Calculated properties

Within r²SCAN (VASP), gallium replacing ruthenium at the intrinsic stacking fault on the (111) plane in Ru (space group Fm-3m) (ΔE = E(site) − E(bulk site)) (remark: not checked against measurements; the reference site may not be converged) is found to have a segregation energy in a hexagonally stacked layer 1.1 Å from the fault centre of 0.398 eV, a site energy ΔE in a cubic (ABC) stacking environment, 3.2 Å from the central plane of the planar defect of 0.110 eV, a site energy ΔE in a cubic (ABC) stacking environment, 5.4 Å from the central plane of the planar defect of -0.073 eV and a site energy ΔE in a cubic (ABC) stacking environment, 9.8 Å from the central plane of the planar defect of -0.038 eV.